| Crystal | Symmetry | Case | Method | Remark | Result |
|---|---|---|---|---|---|
| clean TiO2(110) (rutile) | - | top Ti atom (originally bonded to 5 O) carrying 1 HCOO (the surface has 1 H on its O atoms), 1.15 nm² cell | r2SCAN+rVV10 | sensitive to the slab's thickness | Bader net atomic charge (NAC) of Ti 2.38 e; Σq_Bader over the ligands -0.64 e; Ti atom outward displacement 0.16 Å; shortest Ti–surface bond length 1.93 Å; number of remaining Ti–surface bonds 5 |
| cristobalite-like GeSe2 | I-42d | Ti on Ge's site | r2SCAN+rVV10 | - | titanium Bader net charge at a total defect charge of 0 1.68 e; titanium Bader net charge at a total defect charge of -1 1.57 e; titanium Bader net charge at a total defect charge of -2 1.68 e |
| zinc-blende InAs | F-43m | Ti on In's site | r2SCAN+rVV10 | - | titanium Bader net charge at a total defect charge of +1 1.56 e |
| cubic ordered In0.75Al0.25As | P-43m, No. 215 | Ti incorporated on the In sublattice, an ordered alloy | r2SCAN+rVV10 | - | titanium Bader net charge at a total defect charge of +1 1.57 e; titanium Bader net charge at a total defect charge of 0 1.46 e |
| Ti_S in free-standing monolayer 1T-SnS2 | - | - | DFT-HSE06 | the same atoms are lower as another defect; such sites, shapes and spins missed their lab check | Bader charge on Ti (q = -1) 1.35 e |